r2SCAN predicts that the Zr-Ga-Bi compound Zr<sub>5</sub>GaBi (space group No. 62) has a volume per atom of 22.6 Å³ per atom.
r2SCAN+rVV10 predicts that Rb5S4F (space group I4/mcm) has a volume per atom of 30.9 Å³ per atom.
r2SCAN predicts that TiNb<sub>2</sub>O<sub>6</sub> (titanium niobium oxide) (space group No. 150) has a volume per atom of 11.2 Å³ per atom.
r2SCAN predicts that Sc<sub>3</sub>Sn<sub>4</sub>B (scandium tin boride) (space group No. 13) has a volume per atom of 21.1 Å³ per atom.